Relaxed structures from a DFT study of these cases:
- interstitial B in Au (Fm-3m)
- interstitial B next to a vacancy of Au in Au (Fm-3m)

They can include metastable forms and reference structures, such as a clean host or a free molecule. Learned potentials proposed many of the starting structures, and made any amorphous part.

A periodic cell (216 Au and 1 B atoms), relaxed in r2SCAN:
217
Lattice="0 12.3734 12.3734 12.3734 0 12.3734 12.3734 12.3734 0" pbc="T T T"
B 2.062 2.062 2.062
Au 8.256 6.193 2.062
Au 10.305 8.242 2.062
Au 6.193 8.256 2.062
Au 8.242 10.305 2.062
Au 4.145 4.145 4.145
Au 8.258 4.129 4.129
Au 6.195 6.195 4.129
Au 10.313 6.185 4.125
Au 8.249 8.249 4.128
Au 12.369 8.239 4.129
Au 4.129 8.258 4.129
Au 6.185 10.313 4.125
Au 10.303 10.303 4.129
Au 8.239 12.369 4.129
Au 12.353 12.353 4.145
Au 14.436 14.436 4.233
Au 8.256 2.062 6.193
Au 6.195 4.129 6.195
Au 10.313 4.125 6.185
Au 4.129 6.195 6.195
Au 8.251 6.189 6.189
Au 12.373 6.185 6.185
Au 10.309 8.247 6.189
Au 14.436 8.242 6.193
Au 2.062 8.256 6.193
Au 6.189 8.251 6.189
Au 4.125 10.313 6.185
Au 8.247 10.309 6.189
Au 12.369 10.303 6.195
Au 6.185 12.373 6.185
Au 10.303 12.369 6.195
Au 14.436 12.355 6.215
Au 8.242 14.436 6.193
Au 12.355 14.436 6.215
Au 16.517 14.436 6.215
Au 14.436 16.517 6.215
Au 10.305 2.062 8.242
Au 8.249 4.128 8.249
Au 12.369 4.129 8.239
Au 10.309 6.189 8.247
Au 14.436 6.193 8.242
Au 4.128 8.249 8.249
Au 8.249 8.249 8.249
Au 12.37 8.249 8.249
Au 2.062 10.305 8.242
Au 6.189 10.309 8.247
Au 4.129 12.369 8.239
Au 8.249 12.37 8.249
Au 6.193 14.436 8.242
Au 6.193 2.062 8.256
Au 4.129 4.129 8.258
Au 2.062 6.193 8.256
Au 6.189 6.189 8.251
Au 10.309 10.309 8.251
Au 14.436 10.305 8.256
Au 18.562 10.309 8.251
Au 12.369 12.369 8.258
Au 16.503 12.369 8.258
Au 10.305 14.436 8.256
Au 14.436 14.436 8.256
Au 12.369 16.503 8.258
Au 10.309 18.562 8.251
Au 8.242 2.062 10.305
Au 6.185 4.125 10.313
Au 10.303 4.129 10.303
Au 4.125 6.185 10.313
Au 8.247 6.189 10.309
Au 12.369 6.195 10.303
Au 2.062 8.242 10.305
Au 6.189 8.247 10.309
Au 10.309 8.251 10.309
Au 14.436 8.256 10.305
Au 18.562 8.251 10.309
Au 4.129 10.303 10.303
Au 8.251 10.309 10.309
Au 12.373 10.313 10.313
Au 16.499 10.313 10.313
Au 20.62 10.309 10.309
Au 6.195 12.369 10.303
Au 10.313 12.373 10.313
Au 14.436 12.374 10.313
Au 18.559 12.373 10.313
Au 8.256 14.436 10.305
Au 12.374 14.436 10.313
Au 16.498 14.436 10.313
Au 10.313 16.499 10.313
Au 14.436 16.498 10.313
Au 8.251 18.562 10.309
Au 12.373 18.559 10.313
Au 10.309 20.62 10.309
Au 8.239 4.129 12.369
Au 12.353 4.145 12.353
Au 6.185 6.185 12.373
Au 10.303 6.195 12.369
Au 14.436 6.215 12.355
Au 4.129 8.239 12.369
Au 8.249 8.249 12.37
Au 12.369 8.258 12.369
Au 16.503 8.258 12.369
Au 6.195 10.303 12.369
Au 10.313 10.313 12.373
Au 14.436 10.313 12.374
Au 18.559 10.313 12.373
Au 4.145 12.353 12.353
Au 8.258 12.369 12.369
Au 12.375 12.375 12.375
Au 16.496 12.375 12.375
Au 20.613 12.369 12.369
Au 6.215 14.436 12.355
Au 10.313 14.436 12.374
Au 14.436 14.436 12.375
Au 18.558 14.436 12.374
Au 22.657 14.436 12.355
Au 8.258 16.503 12.369
Au 12.375 16.496 12.375
Au 16.496 16.496 12.375
Au 10.313 18.559 12.373
Au 14.436 18.558 12.374
Au 12.369 20.613 12.369
Au 14.436 22.657 12.355
Au 14.436 4.233 14.436
Au 8.242 6.193 14.436
Au 12.355 6.215 14.436
Au 16.517 6.215 14.436
Au 6.193 8.242 14.436
Au 10.305 8.256 14.436
Au 14.436 8.256 14.436
Au 8.256 10.305 14.436
Au 12.374 10.313 14.436
Au 16.498 10.313 14.436
Au 6.215 12.355 14.436
Au 10.313 12.374 14.436
Au 14.436 12.375 14.436
Au 18.558 12.374 14.436
Au 22.657 12.355 14.436
Au 4.233 14.436 14.436
Au 8.256 14.436 14.436
Au 12.375 14.436 14.436
Au 16.496 14.436 14.436
Au 20.616 14.436 14.436
Au 24.638 14.436 14.436
Au 6.215 16.517 14.436
Au 10.313 16.498 14.436
Au 14.436 16.496 14.436
Au 18.558 16.498 14.436
Au 22.657 16.517 14.436
Au 12.374 18.558 14.436
Au 16.498 18.558 14.436
Au 14.436 20.616 14.436
Au 12.355 22.657 14.436
Au 16.517 22.657 14.436
Au 14.436 24.638 14.436
Au 14.436 6.215 16.517
Au 12.369 8.258 16.503
Au 10.313 10.313 16.499
Au 14.436 10.313 16.498
Au 8.258 12.369 16.503
Au 12.375 12.375 16.496
Au 16.496 12.375 16.496
Au 6.215 14.436 16.517
Au 10.313 14.436 16.498
Au 14.436 14.436 16.496
Au 18.558 14.436 16.498
Au 22.657 14.436 16.517
Au 12.375 16.496 16.496
Au 16.496 16.496 16.496
Au 20.613 16.503 16.503
Au 24.727 16.518 16.518
Au 14.436 18.558 16.498
Au 18.559 18.559 16.499
Au 22.677 18.568 16.502
Au 16.503 20.613 16.503
Au 20.622 20.622 16.502
Au 14.436 22.657 16.517
Au 18.568 22.677 16.502
Au 16.518 24.727 16.518
Au 10.309 8.251 18.562
Au 8.251 10.309 18.562
Au 12.373 10.313 18.559
Au 10.313 12.373 18.559
Au 14.436 12.374 18.558
Au 12.374 14.436 18.558
Au 16.498 14.436 18.558
Au 14.436 16.498 18.558
Au 18.559 16.499 18.559
Au 22.677 16.502 18.568
Au 16.499 18.559 18.559
Au 20.62 18.562 18.562
Au 24.743 18.568 18.568
Au 18.562 20.62 18.562
Au 16.502 22.677 18.568
Au 18.568 24.743 18.568
Au 10.309 10.309 20.62
Au 12.369 12.369 20.613
Au 14.436 14.436 20.616
Au 16.503 16.503 20.613
Au 20.622 16.502 20.622
Au 18.562 18.562 20.62
Au 16.502 20.622 20.622
Au 20.622 20.622 20.622
Au 24.743 20.622 20.622
Au 20.622 24.743 20.622
Au 14.436 12.355 22.657
Au 12.355 14.436 22.657
Au 16.517 14.436 22.657
Au 14.436 16.517 22.657
Au 18.568 16.502 22.677
Au 16.502 18.568 22.677
Au 24.743 22.677 22.677
Au 22.677 24.743 22.677
Au 14.436 14.436 24.638
Au 16.518 16.518 24.727
Au 18.568 18.568 24.743
Au 20.622 20.622 24.743
Au 22.677 22.677 24.743
Au 24.727 24.727 24.727

A periodic cell (215 Au and 1 B atoms), relaxed in r2SCAN:
216
Lattice="0 12.3734 12.3734 12.3734 0 12.3734 12.3734 12.3734 0" pbc="T T T"
Au 8.254 8.256 0
Au 12.373 14.392 2.024
Au 2.064 0.045 2.064
Au 4.123 2.073 2.06
Au 2.054 4.109 2.054
Au 6.182 4.128 2.065
Au 8.24 6.188 2.067
Au 10.31 8.248 2.063
Au 12.373 10.431 2.106
Au 4.136 0.004 4.136
Au 2.06 2.073 4.123
Au 6.187 2.068 4.126
Au 4.122 4.129 4.122
Au 8.246 4.128 4.127
Au 6.184 6.192 4.125
Au 10.306 6.188 4.133
Au 8.25 8.255 4.123
Au 12.373 8.256 4.119
Au 6.184 10.31 4.126
Au 10.307 10.322 4.131
Au 14.44 10.322 4.131
Au 12.373 12.407 4.159
Au 6.187 0.003 6.187
Au 4.126 2.068 6.187
Au 8.247 2.068 6.187
Au 2.065 4.128 6.182
Au 6.187 4.131 6.187
Au 10.308 4.128 6.191
Au 4.125 6.192 6.184
Au 8.249 6.192 6.189
Au 12.373 6.19 6.188
Au 6.187 8.249 6.187
Au 10.313 8.249 6.19
Au 14.434 8.249 6.19
Au 4.126 10.31 6.184
Au 8.248 10.31 6.19
Au 12.373 10.314 6.187
Au 16.499 10.31 6.19
Au 10.304 12.38 6.194
Au 14.443 12.38 6.194
Au 12.373 14.446 6.195
Au 8.237 0.004 8.237
Au 6.187 2.068 8.247
Au 4.127 4.128 8.246
Au 12.373 4.129 8.249
Au 2.067 6.188 8.24
Au 6.189 6.192 8.249
Au 6.19 10.31 8.248
Au 18.557 10.31 8.248
Au 8.249 12.373 8.249
Au 12.373 12.373 8.249
Au 16.498 12.373 8.249
Au 10.308 14.435 8.25
Au 14.439 14.435 8.25
Au 12.373 16.489 8.236
Au 10.313 2.073 8.25
Au 8.251 4.129 8.251
Au 10.314 6.185 8.256
Au 14.433 6.185 8.256
Au 8.252 8.249 8.252
Au 12.373 8.248 8.251
Au 16.495 8.249 8.252
Au 0 8.256 8.254
Au 4.123 8.255 8.25
Au 10.313 10.31 8.25
Au 14.434 10.31 8.25
Au 10.309 0.045 10.309
Au 8.25 2.073 10.313
Au 6.191 4.128 10.308
Au 10.319 4.109 10.319
Au 14.427 4.109 10.319
Au 4.133 6.188 10.306
Au 8.256 6.185 10.314
Au 12.373 6.178 10.317
Au 16.491 6.185 10.314
Au 2.063 8.248 10.31
Au 6.19 8.249 10.313
Au 10.315 8.247 10.315
Au 14.432 8.247 10.315
Au 18.557 8.249 10.313
Au 4.131 10.322 10.307
Au 8.25 10.31 10.313
Au 12.373 10.31 10.312
Au 16.497 10.31 10.313
Au 20.616 10.322 10.307
Au 6.194 12.38 10.304
Au 10.312 12.371 10.312
Au 14.435 12.371 10.312
Au 18.553 12.38 10.304
Au 8.25 14.435 10.308
Au 12.373 14.433 10.31
Au 16.497 14.435 10.308
Au 10.304 16.488 10.304
Au 14.443 16.488 10.304
Au 12.373 18.52 10.273
Au 10.31 20.622 10.31
Au 8.249 4.129 12.373
Au 12.373 4.094 12.373
Au 16.498 4.129 12.373
Au 6.188 6.19 12.373
Au 10.317 6.178 12.373
Au 14.43 6.178 12.373
Au 18.559 6.19 12.373
Au 8.251 8.248 12.373
Au 12.373 8.247 12.373
Au 16.496 8.248 12.373
Au 4.119 8.256 12.373
Au 6.187 10.314 12.373
Au 10.312 10.31 12.373
Au 14.434 10.31 12.373
Au 18.56 10.314 12.373
Au 2.106 10.431 12.373
Au 22.641 10.431 12.373
Au 4.159 12.407 12.373
Au 8.249 12.373 12.373
Au 12.373 12.373 12.373
Au 16.498 12.373 12.373
Au 20.588 12.407 12.373
Au 2.024 14.392 12.373
Au 6.195 14.446 12.373
Au 10.31 14.433 12.373
Au 14.437 14.433 12.373
Au 18.552 14.446 12.373
Au 22.723 14.392 12.373
Au 8.236 16.489 12.373
Au 12.373 16.493 12.373
Au 16.51 16.489 12.373
Au 10.273 18.52 12.373
Au 14.474 18.52 12.373
Au 12.373 20.439 12.373
B 12.373 22.59 12.373
Au 10.319 4.109 14.427
Au 8.256 6.185 14.433
Au 12.373 6.178 14.43
Au 16.491 6.185 14.433
Au 6.19 8.249 14.434
Au 10.315 8.247 14.432
Au 14.432 8.247 14.432
Au 18.557 8.249 14.434
Au 4.131 10.322 14.44
Au 8.25 10.31 14.434
Au 12.373 10.31 14.434
Au 16.497 10.31 14.434
Au 20.616 10.322 14.44
Au 6.194 12.38 14.443
Au 10.312 12.371 14.435
Au 14.435 12.371 14.435
Au 18.553 12.38 14.443
Au 22.683 12.419 14.438
Au 8.25 14.435 14.439
Au 12.373 14.433 14.437
Au 16.497 14.435 14.439
Au 20.624 14.446 14.434
Au 10.304 16.488 14.443
Au 14.443 16.488 14.443
Au 18.565 16.501 14.439
Au 16.507 18.561 14.441
Au 14.436 20.622 14.436
Au 12.373 18.52 14.474
Au 12.373 4.129 16.498
Au 10.314 6.185 16.491
Au 14.433 6.185 16.491
Au 8.252 8.249 16.495
Au 12.373 8.248 16.496
Au 16.495 8.249 16.495
Au 6.19 10.31 16.499
Au 10.313 10.31 16.497
Au 14.434 10.31 16.497
Au 8.249 12.373 16.498
Au 12.373 12.373 16.498
Au 16.498 12.373 16.498
Au 20.611 12.378 16.51
Au 10.308 14.435 16.497
Au 14.439 14.435 16.497
Au 18.56 14.442 16.5
Au 22.687 14.446 16.497
Au 12.373 16.489 16.51
Au 16.501 16.501 16.501
Au 20.624 16.503 16.496
Au 14.441 18.561 16.507
Au 18.563 18.565 16.498
Au 16.497 20.629 16.497
Au 12.373 6.19 18.559
Au 10.313 8.249 18.557
Au 14.434 8.249 18.557
Au 8.248 10.31 18.557
Au 12.373 10.314 18.56
Au 10.304 12.38 18.553
Au 14.443 12.38 18.553
Au 18.56 12.376 18.56
Au 12.373 14.446 18.552
Au 16.5 14.442 18.56
Au 20.621 14.442 18.56
Au 14.439 16.501 18.565
Au 18.56 16.505 18.56
Au 22.681 16.501 18.556
Au 16.498 18.565 18.563
Au 20.622 18.565 18.558
Au 18.56 20.622 18.56
Au 10.307 10.322 20.616
Au 14.44 10.322 20.616
Au 12.373 12.407 20.588
Au 16.51 12.378 20.611
Au 14.434 14.446 20.624
Au 18.56 14.442 20.621
Au 16.496 16.503 20.624
Au 20.62 16.501 20.62
Au 18.558 18.565 20.622
Au 22.679 18.561 20.614
Au 20.624 20.629 20.624
Au 12.373 10.431 22.641
Au 14.438 12.419 22.683
Au 12.373 14.392 22.723
Au 16.497 14.446 22.687
Au 18.556 16.501 22.681
Au 20.614 18.561 22.679

A periodic cell (215 Au and 1 B atoms), relaxed in r2SCAN:
216
Lattice="0 12.3734 12.3734 12.3734 0 12.3734 12.3734 12.3734 0" pbc="T T T"
Au 6.191 6.187 0.002
Au 8.248 8.244 0.002
Au 2.08 4.118 2.08
Au 6.196 4.127 2.067
Au 4.128 6.184 2.066
Au 6.187 8.248 2.065
Au 10.308 8.24 2.068
Au 8.251 10.307 2.066
Au 10.317 12.356 2.08
Au 12.429 14.379 2.177
Au 6.181 2.051 4.127
Au 4.127 4.114 4.127
Au 2.066 6.184 4.128
Au 6.185 6.186 4.124
Au 4.125 8.249 4.125
Au 8.249 8.25 4.124
Au 12.384 8.255 4.127
Au 6.186 10.31 4.125
Au 10.322 10.308 4.127
Au 12.417 12.345 4.122
Au 8.251 12.37 4.128
Au 10.313 14.426 4.143
Au 14.463 14.391 4.122
Au 12.382 16.496 4.142
Au 4.127 2.051 6.181
Au 2.067 4.127 6.196
Au 6.182 4.125 6.182
Au 10.305 4.13 6.175
Au 0.002 6.187 6.191
Au 4.124 6.186 6.185
Au 8.245 6.19 6.181
Au 2.065 8.248 6.187
Au 6.185 8.25 6.185
Au 10.31 8.253 6.182
Au 4.125 10.31 6.186
Au 8.249 10.311 6.185
Au 12.384 10.308 6.181
Au 6.187 12.37 6.187
Au 10.308 12.368 6.196
Au 14.445 12.364 6.181
Au 8.248 14.433 6.191
Au 12.383 14.426 6.18
Au 10.313 16.496 6.192
Au 8.236 4.129 8.236
Au 6.181 6.19 8.245
Au 10.306 6.199 8.236
Au 0.002 8.244 8.248
Au 4.124 8.25 8.249
Au 8.245 8.255 8.245
Au 12.376 8.26 8.239
Au 6.185 10.311 8.249
Au 10.313 10.314 8.248
Au 14.439 10.313 8.247
Au 12.378 12.371 8.246
Au 16.496 12.369 8.247
Au 6.191 14.433 8.248
Au 10.316 14.433 8.249
Au 14.437 14.431 8.246
Au 18.549 14.433 8.239
Au 12.376 16.493 8.249
Au 16.495 16.495 8.247
Au 2.066 10.307 8.251
Au 4.128 12.37 8.251
Au 8.251 12.372 8.251
Au 8.252 16.495 8.252
Au 10.314 18.556 8.252
Au 14.436 18.558 8.251
Au 6.175 4.13 10.305
Au 10.283 4.152 10.283
Au 8.236 6.199 10.306
Au 12.373 6.216 10.291
Au 2.068 8.24 10.308
Au 6.182 8.253 10.31
Au 10.305 8.26 10.305
Au 14.442 8.255 10.308
Au 4.127 10.308 10.322
Au 8.248 10.314 10.313
Au 12.375 10.312 10.312
Au 16.498 10.31 10.312
Au 2.08 12.356 10.317
Au 6.196 12.368 10.308
Au 10.314 12.374 10.314
Au 14.436 12.373 10.313
Au 18.553 12.366 10.308
Au 4.143 14.426 10.313
Au 8.249 14.433 10.316
Au 12.375 14.433 10.313
Au 16.497 14.433 10.312
Au 20.592 14.436 10.29
Au 6.192 16.496 10.313
Au 10.314 16.495 10.314
Au 14.435 16.495 10.314
Au 8.252 18.556 10.314
Au 12.376 18.559 10.316
Au 16.495 18.561 10.313
Au 10.313 20.616 10.313
Au 12.382 22.666 10.313
B 12.396 2.038 12.396
Au 12.365 4.217 12.365
Au 10.291 6.216 12.373
Au 14.45 6.2 12.375
Au 4.127 8.255 12.384
Au 8.239 8.26 12.376
Au 12.374 8.252 12.374
Au 16.503 8.251 12.375
Au 6.181 10.308 12.384
Au 10.312 10.312 12.375
Au 14.436 10.31 12.374
Au 18.558 10.306 12.376
Au 4.122 12.345 12.417
Au 8.246 12.371 12.378
Au 12.374 12.373 12.374
Au 16.498 12.372 12.374
Au 20.608 12.358 12.375
Au 2.177 14.379 12.429
Au 6.18 14.426 12.383
Au 10.313 14.433 12.375
Au 14.436 14.435 12.374
Au 18.557 14.434 12.374
Au 22.591 14.444 12.365
Au 4.142 16.496 12.382
Au 8.249 16.493 12.376
Au 12.375 16.496 12.375
Au 16.497 16.497 12.375
Au 20.593 16.518 12.373
Au 10.316 18.559 12.376
Au 14.437 18.563 12.378
Au 18.549 18.57 12.376
Au 12.383 20.628 12.383
Au 10.313 22.666 12.382
Au 14.463 22.687 12.417
Au 12.429 24.632 12.429
Au 10.308 8.255 14.442
Au 14.44 8.253 14.44
Au 8.247 10.313 14.439
Au 12.374 10.31 14.436
Au 16.498 10.311 14.437
Au 6.181 12.364 14.445
Au 10.313 12.373 14.436
Au 14.435 12.373 14.435
Au 18.556 12.369 14.44
Au 8.246 14.431 14.437
Au 12.374 14.435 14.436
Au 16.498 14.434 14.436
Au 10.314 16.495 14.435
Au 14.436 16.496 14.436
Au 18.553 16.5 14.442
Au 8.251 18.558 14.436
Au 12.378 18.563 14.437
Au 16.496 18.561 14.439
Au 20.617 18.565 14.442
Au 14.445 20.628 14.445
Au 18.562 20.62 14.444
Au 16.464 22.719 14.446
Au 12.375 6.2 14.45
Au 4.122 14.391 14.463
Au 20.608 14.433 14.451
Au 22.67 16.512 14.452
Au 12.417 22.687 14.463
Au 12.375 8.251 16.503
Au 10.312 10.31 16.498
Au 14.437 10.311 16.498
Au 8.247 12.369 16.496
Au 12.374 12.372 16.498
Au 16.498 12.372 16.498
Au 10.312 14.433 16.497
Au 14.436 14.434 16.498
Au 18.558 14.433 16.503
Au 8.247 16.495 16.495
Au 12.375 16.497 16.497
Au 16.498 16.496 16.498
Au 20.621 16.497 16.505
Au 10.313 18.561 16.495
Au 14.439 18.561 16.496
Au 18.558 18.562 16.502
Au 22.685 18.562 16.505
Au 16.496 20.632 16.496
Au 20.62 20.624 16.502
Au 14.446 22.719 16.464
Au 18.55 22.686 16.496
Au 16.464 24.736 16.464
Au 8.239 14.433 18.549
Au 12.376 18.57 18.549
Au 12.376 10.306 18.558
Au 10.308 12.366 18.553
Au 14.44 12.369 18.556
Au 12.374 14.434 18.557
Au 16.503 14.433 18.558
Au 14.442 16.5 18.553
Au 18.562 16.498 18.562
Au 16.502 18.562 18.558
Au 20.623 18.559 18.563
Au 14.444 20.62 18.562
Au 18.559 20.623 18.559
Au 22.684 20.62 18.562
Au 16.496 22.686 18.55
Au 20.62 22.68 18.558
Au 18.562 24.738 18.562
Au 12.375 12.358 20.608
Au 10.29 14.436 20.592
Au 14.451 14.433 20.608
Au 12.373 16.518 20.593
Au 16.505 16.497 20.621
Au 14.442 18.565 20.617
Au 18.563 18.559 20.623
Au 16.502 20.624 20.62
Au 20.623 20.619 20.623
Au 18.558 22.68 20.62
Au 22.685 22.676 20.621
Au 20.617 24.74 20.617
Au 12.365 14.444 22.591
Au 14.452 16.512 22.67
Au 16.505 18.562 22.685
Au 18.562 20.62 22.684
Au 20.621 22.676 22.685
Au 22.67 24.73 22.67
